DFT results

When Al_6 cluster on the clean GaN(10-10) surface (unreacted with the surface) is calculated with HSE06+D3(BJ)//r2SCAN+rVV10 (remark: the same calculation in r2SCAN+rVV10 missed its lab check; a larger cell may hold a lower, longer shape; the flat form isn't level), the energy of the heaped or upright form less the flat-lying form is 0.78 eV.
When an adlayer of CH on Si-terminated NbSi2(10-12) (1.53 nm² cell) is calculated with r2SCAN+rVV10//rev-vdW-DF2 (remark: not checked against measurements; the surface itself rearranges; at best metastable in rev-vdW-DF2; a forced packing, past saturation), the integral formation energy per adsorbate at 11.7 nm⁻², CH4(g)/H2(g) references is 1.83 eV.